[PET-OMat-S (machine-learned potential)] In3ScC3 (space group P-6m2, #187): mean atomic volume = 18.3 Å^3/atom
[r2SCAN] FeRuTa2 (space group P4/mmm, #123) (remark: doubtful: it includes the strain energy of another functional's geometry): formation energy per atom = -0.25 eV atom⁻¹
[PW91] GaAl (space group R-3m): density of states within about 0.2 eV of the Fermi energy = 0.400 states/eV per atom, average vF = 14.07 10⁵ m/s
[PBE] Al2AsSb (space group P3m1), +1% uniaxial strain along [0001]: lattice constant a = 4.208 Å, c lattice constant = 7.020 Å, crystal density = 3.866 g/cm^3, average nearest-neighbor distance = 2.552 Å, minimum first-shell coordination distance d_min of Al = 2.510 Å, longest Al–X distance (X = first-shell neighbor) = 2.709 Å